DFT results

* L12 Ni3Fe (Pm-3m): EAM (force field) (remark: doubtful: the cell and its end members may not have kept one structure) mixing energy relative to Ni and Fe in the Fm-3m structure -4.214 meV atom⁻¹
* tetragonal HgCd4Te5(100) slab (I-4), 5.1 Å thin film: RPBE (remark: doubtful: it includes the strain energy of another functional's geometry) surface energy γ 0.33 J/m²
* orthorhombic Ga3PAs2(100) slab (Imm2), 3.9 Å thin film: GGA-PBE E_vac − E_CBM 3.49 eV
* trigonal GaAl3Sr4Si4H4 (P3m1): DFT-LDA (remark: doubtful: the gap is so narrow that the bands may be inverted) hole conductivity effective mass (directional harmonic mean) 0.779 m_0
* NaCl-type AgCl(110) slab, 9.6 Å thin film: rSCAN ionization potential (IP) 5.69 eV; vs lab value: AgCl (Fm-3m): ionisation energy 6 eV (photoemission threshold)
* Na2CuF4 (P21/c), (010) surface, 4.6 Å film: GGA-PBEsol mean NN distance 1.993 Å, geometric slab thickness excluding atomic radii 2.787 Å, minimum nearest-neighbour distance 1.885 Å
* tetragonal RbCsCl2(110) slab (P4/mmm), 6.7 Å thin film: PBE+D3(BJ) (remark: doubtful: it includes the strain energy of another functional's geometry) surface energy γ 0.16 J/m²
* orthorhombic ZrHfO3S (Pmm2), neutral zirconium self-interstitial (Zr_i), 24-atom simulation cell, with respect to the elemental phases: r²SCAN formation energy 0.80 eV